With AM05, we obtain for a zirconium substitutional on chromium (Zr_Cr) in fluorite-type chromium dihydride (1 in every 8 substituted) (remark: not the ground state; doubtful: it includes the strain energy of another functional's geometry) a substitutional energy of -1.5 eV.
Calculations on a scandium substitutional on niobium (Sc_Nb) in NbTaC [P3m1, No. 156] (1 in every 9 substituted) with DFT-r2SCAN (remark: doubtful: it includes the strain energy of another functional's geometry) yield a substitutional energy of 0.4 eV.
Calculations on a gallium substitutional on cadmium (Ga_Cd) (site 2 of 3) in Cd3Mg2Te5 [Cm, No. 8] (1 in every 9 substituted) with DFT-PBEsol yield a substitutional energy of 1.0 eV.
Calculations on a boron atom occupying a zinc lattice site (site 2 of 3) in monoclinic Cd2Zn3S5 [Cm, No. 8] (on 1 of 9 sublattice sites) with DFT-PBEsol yield a substitutional energy of 3.2 eV.
Calculations on a silver substitutional on cadmium (Ag_Cd) (site 3 of 4) in Cd4SeTe3 [R3m, No. 160] (1 in every 16 substituted) with PET-OMat-S (machine-learned potential) yield a substitutional energy of 1.0 eV.
Calculations on Ti substituting for Nb in TaNbAl6 [P4/mmm] (1 in 4) with DFT-PBEsol yield a substitutional energy of 0.1 eV.
With PET-OMat-S (machine-learned potential), we obtain for Al substituting for Ga in BaGa2H2 [P-3m1] (1 in 12) a substitutional energy of 0.2 eV.
Calculations on a bismuth substitutional on tellurium (Bi_Te) (site 3 of 8) in Mo3ZrTe8 [Pm, No. 6] (1 in every 16 substituted) with PET-OMat-S (machine-learned potential) (remark: doubtful: it includes the strain energy of another functional's geometry) yield a substitutional energy of 0.7 eV.
With DFT-r2SCAN, we obtain for an antimony substitutional on germanium (Sb_Ge) in GeSi11 [P3m1, No. 156] (1 in every 4 substituted) (remark: doubtful: it includes the strain energy of another functional's geometry) a substitutional energy of 1.2 eV.
Calculations on a gold substitutional on zinc (Au_Zn) (site 2 of 2) in Al3InZn2O8 [Cm, No. 8] (1 in every 4 substituted) with DFT-PBE yield a substitutional energy of 4.8 eV.
With DFT-PBEsol, we obtain for Bi substituting for Sn in Sc2ZnSnO6 [R3] (1 in 4) a substitutional energy of 2.6 eV.
Calculations on a germanium substitutional on arsenic (Ge_As) (next to 3 Ga and 1 In) in GaIn2SbAs2 [P3m1, No. 156] (1 in every 8 substituted) with DFT-PBEsol yield a substitutional energy of 0.5 eV.
With PET-OMAD-S (machine-learned potential), we obtain for Zn substituting for Cu (site 1 of 2) in Cu3SbSe4 [I-42m] (1 in 12) a substitutional energy of -0.7 eV.
With r²SCAN+D3(BJ)-ATM, we obtain for an aluminum substitutional on germanium (Al_Ge) in W2Ta2GeSi7 [Cm, No. 8] (1 in every 4 substituted) (remark: doubtful: it includes the strain energy of another functional's geometry) a substitutional energy of -0.1 eV.
Calculations on a gold substitutional on mercury (Au_Hg) in HgMgS2 [P-4m2, No. 115] (1 in every 8 substituted) with MACE-MPA-0 (machine-learned potential) yield a substitutional energy of 0.9 eV.
Calculations on a tantalum substitutional on niobium (Ta_Nb) in rhombohedral potassium niobate (1 in every 9 substituted) with PET-OMat-S (machine-learned potential) yield a substitutional energy of -1.1 eV.